LDA gives Li2BeSnSe4 (I-4) (at 1.5 GPa) a hole mass (harmonic mean over directions) of 0.470 m_e. r2SCAN+D3(BJ) predicts that Sn₂S₃Se (P1̄) has a hole mass (harmonic mean over directions) of 1.762 m_e. PBEsol predicts that CdHgZn2Te4 (Aem2) (Cm order with 62% unlike pairs) has a hole mass (harmonic mean over directions) of 0.116 m_e and an energy relative to the Pm order with 46% unlike pairs of -2.067 meV/atom. LDA gives Na2HCl (P4/mmm) a hole mass (harmonic mean over directions) of 1.134 m_e, a shear modulus (Hill average) of 18.29 GPa, a Young's modulus (Hill average) of 45.24 GPa, an elastic constant C11 of 53.50 GPa and an elastic constant C12 of 22.40 GPa. WC gives powellite (calcium molybdate) (+4.5% shear strain between [110] and [001]) (remark: doubtful) a hole mass (harmonic mean over directions) of 2.063 m_e. r2SCAN gives Cs₅CuAs₂ (R3̄m) a hole mass (harmonic mean over directions) of 0.876 m_e. vdW-DF2 gives HfZrMo₄O₁₆ (C2) (-0.5% biaxial strain in the (001) plane) (remark: doubtful) a hole mass (harmonic mean over directions) of 2.158 m_e. LDA predicts that SrIn2S4 (I422) has a hole mass (harmonic mean over directions) of 0.885 m_e, a shear modulus (Hill average) of 22.61 GPa, a Young's modulus (Hill average) of 57.34 GPa, an elastic constant C11 of 65.93 GPa and an elastic constant C12 of 23.17 GPa. PBEsol predicts that ScGeTaO₆ (P4₂nm) has a hole mass (harmonic mean over directions) of 1.905 m_e, a shear modulus (Hill average) of 106.8 GPa, a Young's modulus (Hill average) of 274.9 GPa, an elastic constant C11 of 280.3 GPa and an elastic constant C12 of 181.3 GPa. LDA predicts that Cu₂CdSiS₂Se₂ (Fmm2) has a hole mass (harmonic mean over directions) of 0.377 m_e. HSE06+D3(BJ) predicts that C₃H₅N₃O₈ (Cmc2₁) (at 2 GPa) (remark: doubtful) has a hole mass (harmonic mean over directions) of 4.266 m_e. r2SCAN predicts that orthorhombic lanthanum indate (+1.2% biaxial strain in the (001) plane) has a hole mass (harmonic mean over directions) of 1.108 m_e, an energy relative to the unstrained cell of 2.652 meV/atom and a mean in-plane stress, positive in tension of 2.656 GPa. rMS-RPBEl gives MoH3F3 (R3m) (at 12 GPa) a hole mass (harmonic mean over directions) of 1.497 m_e. LDA predicts that C₁₄H₈Te₂ (P2₁/c) has a hole mass (harmonic mean over directions) of 1.982 m_e. HSE06+D3 predicts that C₅H₈S₃ (C2/c) (remark: doubtful) has a hole mass (harmonic mean over directions) of 3.465 m_e. PBEsol predicts that X2-Y2SiO5 (C2/c) (+0.5% biaxial strain in the (010) plane) (remark: doubtful) has a hole mass (harmonic mean over directions) of 1.905 m_e. mTASK gives ScSb3Se4Te2 (Cm) (-1% uniaxial strain along [010]) a hole mass (harmonic mean over directions) of 0.646 m_e. GFN1-xTB (tight binding) predicts that willemite-II silicon nitride (+1.5% biaxial strain in the (001) plane) (remark: doubtful) has a hole mass (harmonic mean over directions) of 2.408 m_e. LDA gives C₁₂H₄P₂Se₂ (P1̄) (remark: doubtful) a hole mass (harmonic mean over directions) of 1.954 m_e. r2SCAN+D3(BJ) gives C26H18Se2 (P-1) (at 2 GPa) (remark: doubtful) a hole mass (harmonic mean over directions) of 2.888 m_e. PBEsol predicts that Hf₃ZrO₈ (Cc) has a hole mass (harmonic mean over directions) of 1.028 m_e and an energy relative to the Pm order of -0.077 meV/atom. r2SCAN+rVV10 predicts that C4H10N4O2 (P-1) (at 4 GPa) has a hole mass (harmonic mean over directions) of 5.436 m_e. PBEsol gives LaTaN2O (Fmmm) (+1.5% biaxial strain in the (001) plane, other dimensions held) a hole mass (harmonic mean over directions) of 0.301 m_e, an energy relative to the unstrained cell of 8.438 meV/atom and a mean in-plane stress, positive in tension of 7.006 GPa. PBEsol gives Ga₄AlAs₃Sb₂ (Imm2) (at 0.5 GPa) (remark: doubtful: the gap is so narrow that the bands may be inverted) a hole mass (harmonic mean over directions) of 0.056 m_e.